perovskite BaTiO3 with 2 Ba replaced by Na and 2 Ti by Nb in a supercell of 8 formula units, one SQS supercell relaxed to zero stress, Cm symmetry by DFT-PBEsol (remark: not checked against measurements) → lowest optical phonon frequency at q = 0 (40-atom cell, no non-analytic correction) 87 1/cm, Gamma-point frequency of the top optical branch (40-atom cell, nonanalytic term omitted) 838 1/cm
oxygen-doped c-BN (F-43m) (O on 6.25% of N sites, 5.3×10²¹ O atoms per cm³), periodic neutral impurities, r2SCAN lattice of the undoped host, spin-orbit coupling neglected by HSE06 on r²SCAN geometries (remark: not checked against measurements) → dopant-induced VB edge shift (host-core reference) -0.238 eV, retained spectral weight at the valence band maximum (VBM) 98 %, percentage contribution of oxygen to the valence band maximum (VBM) 3.7 %, doping-induced conduction band edge shift (aligned at the host cores) -0.320 eV, unfolded spectral weight of the conduction band minimum 98 %, O share of the CB edge 3.3 %